[r2SCAN meta-GGA] Ba3LaMn2O8 (Amm2), neutral O vacancy, O-rich: energy of formation = 3.46 eV
[r2SCAN meta-GGA] Lu2ZrO5 (Cmcm), neutral O vacancy, O-rich: energy of formation = 6.78 eV